InS₂Ta in P6̄m2 by r2SCAN => ε2 at 3 eV excluding the intraband (Drude) term 7.3, ε2 at 5 eV excluding the intraband (Drude) term 8.8
CeGe₂Ni₂ in I4/mmm by r2SCAN => Ge 4s orbital occupancy per atom 1.4, band center ε_4s − EF of occupied Ge states -9.13 eV, Ge 4p orbital occupancy per atom 3.0, band center ε_4p − EF of occupied Ge states -3.27 eV